Computed values

formula, system, theory, remark, segregation energy relative to a substitutional site in bulk Mo (negative = favorable segregation) [eV]
Cl at the Σ9 (114)[1-10] symmetric tilt grain boundary in bcc Mo, "substituting for Mo 1.5 Å from the boundary plane, one solute atom per 0.84 nm²", r²SCAN, this method missed its lab check; the solute relaxes over 1 Å off that site, -2.03